Computed values

We ran HSE06 on substitutional In complexed with substitutional Al in Si (charge -1, spin 1/2, about C3v symmetry, nucleus: Si with 3 Si at 2.34 to 2.35 Å and 1 Al at 2.39 Å, 2.39 Å from the atom with the most spin, mean of 3 alike) (remark: the isotropic part lacks core polarization) and found that its ²⁹Si A-tensor principal component of least magnitude is -4.79 MHz, its middle principal silicon-29 HFC value by magnitude is -5.43 MHz and its ²⁹Si A-tensor eigenvalue of greatest magnitude is -12.0 MHz.